Calculated properties

With DFT-PBEsol, we obtain for CuIn2Sn2 (Fmm2) a unit cell dimension a of 4.425 Å, a b of 4.569 Å, a unit-cell parameter c of 22.38 Å, a crystal density of 7.790 g/cm³, an average nearest-neighbor distance ⟨dNN⟩ of 2.953 Å and an avg. distance from Cu to its 12 NNs of 2.947 Å.
Calculations on ordered SnS₁.₅Se₀.₅ (P-1, No. 2) with r2SCAN+D3(BJ) yield a unit cell dimension a of 6.489 Å, a b of 7.398 Å, a unit-cell parameter c of 7.399 Å, a crystal density of 4.723 g/cm³, an average nearest-neighbor distance ⟨dNN⟩ of 2.591 Å and a shortest Se nearest-neighbour distance of 2.682 Å.
With DFT (r2SCAN), we obtain for ordered In₀.₅Ga₀.₂₅Al₀.₂₅Sb (Cm, No. 8) a unit cell dimension a of 14.93 Å, a b of 4.495 Å, a unit-cell parameter c of 7.776 Å, a crystal density of 5.258 g/cm³, an average nearest-neighbor distance ⟨dNN⟩ of 2.707 Å and an angle β between the conventional lattice vectors a and c of 100.1 °.
With hybrid DFT (HSE06), we obtain for Sn3NO4F3 (R3) (at 2.5 GPa) (remark: doubtful: two programs disagree under PBEsol) a unit cell dimension a of 10.99 Å, a unit-cell parameter c of 5.114 Å and a volumetric change of -13.92 %.